DFT results

Ru3Ti on amorphous ZrO2 by r²SCAN (remark: a learned potential made the glass) => work function of the metal surface exposed by separating the interface 4.05 eV, rigid work of separation 2.81 J/m2
Cc Cu2GeSe3(010) on P-4m2 AlGaAs2(100) [zincblende (110)] by r2SCAN+rVV10 => work of separation (WoS) 1.61 J/m2, shortest film–substrate distance 2.35 angstrom, interface dipole 0.369 eV